Calculated properties

Compound & Space group & System & Theory & Mean in-plane tensile surface stress [N/m] \\
\hline
Y2MgZn4 & C2/m & (001) surface, ending in half a plane of Mg over Y & DFT-r2SCAN & 0.9 \\